DFT results

transition-state theory on RPBE with PBEsol's prefactor run on single Ta atom adsorbed on Pd(100) (remark: the same calculation in r2SCAN+rVV10 missed its lab check on barriers; the adatom is metastable, as it's lower once it enters or rearranges the surface; the program warned about an electronic state; the slab's magnetism may be an artefact; the prefactor is assumed, and may be tenfold off; only a scale, as the barrier is under 3 kT) finished: exchange rate per path with a surface atom at 250 °C = 2.8e+11 s⁻¹, exchange rate per path with a surface atom at 400 °C = 4.9e+11 s⁻¹
transition-state theory on r²SCAN+rVV10 run on a single Ta adatom on Au(111) under 3% of biaxial compression (remark: not checked against measurements; the adatom is only metastable, as it can enter the surface; the adatom is metastable, as it's lower once it enters or rearranges the surface; functionals disagree on its spin; the prefactor is assumed, and may be tenfold off) finished: exchange rate per path with a surface atom at 25 °C = 1.6e+11 s⁻¹
transition-state theory on RPBE with r²SCAN+rVV10's prefactor run on a single Co adatom on Ag(110) (remark: the same calculation in r2SCAN+rVV10 missed its lab check on barriers; the adatom is metastable, as it's lower once it enters or rearranges the surface; the prefactor is assumed, and may be tenfold off) finished: exchange rate per path with a surface atom at 25 °C = 3.8e+08 s⁻¹, exchange rate per path with a surface atom at 100 °C = 2.2e+09 s⁻¹, exchange rate per path with a surface atom at 250 °C = 1.7e+10 s⁻¹, exchange rate per path with a surface atom at 400 °C = 5.1e+10 s⁻¹
transition-state theory on r²SCAN+rVV10 with PBEsol's prefactor run on a single Ru adatom on Cu(111) with Cr in a quarter of its top layer (remark: not checked against measurements; the search for paths was incomplete; the program warned about an electronic state; functionals disagree on its spin; the added element's arrangement is assumed; the prefactor is assumed, and may be tenfold off) finished: exchange rate per path with a surface atom at 25 °C = 0.35 s⁻¹, exchange rate per path with a surface atom at 100 °C = 120 s⁻¹, exchange rate per path with a surface atom at 250 °C = 99000 s⁻¹, exchange rate per path with a surface atom at 400 °C = 4.1e+06 s⁻¹